Cd5Zn2S6Se in R3m, -2% [0001] uniaxial strain
functional: r2SCAN meta-GGA
direction-averaged hole mass mh (harmonic mean): 0.382 mₑ
strain energy per atom: 2.616 meV atom⁻¹
axial stress under uniaxial loading (tensile positive): -1.583 GPa

Ge2HfSiO8 in Pmmm
functional: TPSS
direction-averaged hole mass mh (harmonic mean): 1.707 mₑ

C6H5N3OSe in P21, at 6 gigapascals
functional: DFT-LDA
direction-averaged hole mass mh (harmonic mean): 3.508 mₑ

PbMg3SeTe3 in Pmm2
functional: DFT (PBEsol)
direction-averaged hole mass mh (harmonic mean): 0.701 mₑ

Bi2Si3O9 in P63/m
functional: SCAN
direction-averaged hole mass mh (harmonic mean): 2.049 mₑ

rosiaite-type PbSb2O6
functional: rSCAN
direction-averaged hole mass mh (harmonic mean): 0.673 mₑ

rhombohedral LaAlO3 in R-3c
functional: TASK
remark: doubtful
direction-averaged hole mass mh (harmonic mean): 1.616 mₑ

SrSn3Ti4O12 in Amm2, -0.5% [010] uniaxial strain
functional: DFT (PBEsol)
remark: doubtful
direction-averaged hole mass mh (harmonic mean): 0.751 mₑ

Ba2CdSb2 in Cmc21
functional: DFT-LDA
direction-averaged hole mass mh (harmonic mean): 0.210 mₑ

BaTa2Sb2O11 in Cm, in the unit cell of SrTa2Sb2O11
functional: DFT (PBEsol)
remark: doubtful
direction-averaged hole mass mh (harmonic mean): 4.785 mₑ

RbNaPo in P4/nmm
functional: r2SCAN meta-GGA
remark: doubtful
direction-averaged hole mass mh (harmonic mean): 0.968 mₑ

Ca2HfTiO6 in I4/m, at 3 gigapascals
functional: r2SCAN meta-GGA
remark: doubtful
direction-averaged hole mass mh (harmonic mean): 0.735 mₑ

C9H4ClN3S2 in P21/c
functional: r²SCAN+rVV10
direction-averaged hole mass mh (harmonic mean): 3.327 mₑ

Ga2AlP3 in Cm, at 1 GPa
functional: WC
direction-averaged hole mass mh (harmonic mean): 0.308 mₑ

K2NiF4-type Ca2GeO4 in I4/mmm
functional: PBEsol+D3
direction-averaged hole mass mh (harmonic mean): 1.240 mₑ

Cs6O2ClBr in Cmmm
functional: DFT (PBEsol)
direction-averaged hole mass mh (harmonic mean): 1.139 mₑ

Mg2Cd3S3Se2 in Imm2, +0.5% [001] uniaxial strain
functional: r2SCAN meta-GGA
remark: doubtful
direction-averaged hole mass mh (harmonic mean): 0.539 mₑ

Hf3ZrO8 in P-4m2, (001) plane strained biaxially by -3%
functional: r2SCAN meta-GGA
remark: doubtful
direction-averaged hole mass mh (harmonic mean): 1.165 mₑ
strain energy per atom: 41.02 meV atom⁻¹

B2SbAs in Cm, uniaxial ε_[100] = +3%, ε⊥ = 0
functional: r²SCAN-L
direction-averaged hole mass mh (harmonic mean): 0.284 mₑ
strain energy per atom: 10.88 meV atom⁻¹
axial stress under uniaxial loading (tensile positive): 7.236 GPa

Zn4Cd6SeSTe8 in P1, (001) plane strained biaxially by +0.5%
functional: r2SCAN meta-GGA
direction-averaged hole mass mh (harmonic mean): 0.235 mₑ
strain energy per atom: 0.230 meV atom⁻¹
mean in-plane stress (negative in compression): 0.315 GPa

C8H18N4O6 in P21/c, at 0.5 GPa
functional: r²SCAN+rVV10
direction-averaged hole mass mh (harmonic mean): 5.572 mₑ

SnPb2TeO4Br2 in Amm2, (100) plane strained biaxially by -2.4%
functional: r2SCAN meta-GGA
direction-averaged hole mass mh (harmonic mean): 1.064 mₑ
strain energy per atom: 7.654 meV atom⁻¹
mean in-plane stress (negative in compression): -2.654 GPa

MgSc2SiN4 in I-42m
functional: TASK
direction-averaged hole mass mh (harmonic mean): 3.377 mₑ

NaBaTiBiO6 in F-43m, (001) plane strained biaxially by -0.5%
functional: SCAN+rVV10
remark: doubtful
direction-averaged hole mass mh (harmonic mean): 1.313 mₑ

CaSnS2 in Imma
functional: mBEEF
remark: doubtful: the gap is so narrow that the bands may be inverted
direction-averaged hole mass mh (harmonic mean): 0.035 mₑ

BaAuF5 in P-1
functional: HSE06 hybrid DFT
remark: doubtful
direction-averaged hole mass mh (harmonic mean): 0.992 mₑ

C6H6AlIO2 in P-1, at 0.5 gigapascals
functional: HSE06+D3
remark: doubtful
direction-averaged hole mass mh (harmonic mean): 3.074 mₑ

Al4PAsSb2 in Cm, -1.5% [001] uniaxial strain
functional: r2SCAN meta-GGA
direction-averaged hole mass mh (harmonic mean): 0.257 mₑ
strain energy per atom: 1.842 meV atom⁻¹
axial stress under uniaxial loading (tensile positive): -1.544 GPa

Na2FeC5N6H4O3 in Pnnm, (001)-plane biaxial strain: -3%, cell clamped out of plane
functional: MS1
remark: doubtful
direction-averaged hole mass mh (harmonic mean): 5.136 mₑ

LiNbO3-type ZnGeO3 in R3c
functional: DFT (PBEsol)
direction-averaged hole mass mh (harmonic mean): 2.453 mₑ

GePbMg2O4 in Pmm2
functional: HLE17
direction-averaged hole mass mh (harmonic mean): 1.273 mₑ

Hg2Zn5S7 in I-4m2
functional: DFT (PBEsol)
direction-averaged hole mass mh (harmonic mean): 0.344 mₑ